DFT results

bare C54-TiSi2(001), surface Ti atom (bonded to 7 Si, and to O and C of the adsorbate; 0.1 Å above the adsorbate-free surface's top heavy atom) beside intact adsorbed CoCp(CO)2, coverage 0.64 per nm² by PBEsol ΔSCF on r2SCAN+rVV10 geometries (remark: its lab check passed, but had no case like this; the thin slab distorts; the surface is metastable, as it has a lower form; at best metastable, as a reacted form is lower; a bond of the surface opens) -> Ti 2p3/2 binding energy shift relative to the substrate peak 0.63 eV